Calculated properties

HSE06 predicts that GaAlAs2 (space group F-43m) has a theoretical VBM–CBM gap of 1.50 eV.